Calculated properties

Calculations on the point defect In_Ga[0] (site 1 of 2) in Al1 As4 Ga2 In1 in Pm (32-atom cell) with revTPSS yield a calculated largest spacing between adjacent energy levels near the Fermi level of 0.456 eV and a calculated energy of the lowest unoccupied state relative to the highest occupied state of 0.456 eV.
With HLE16, we obtain for F6 Ni1 Zr1 in R-3 (remark: doubtful) a calculated largest spacing between adjacent energy levels near the Fermi level of 2.850 eV.